{"formula": "orthorhombic GaAlN2", "sg": "Pmn21", "xc": "HSE06@PBE", "calculated band gap [eV]": 4.28}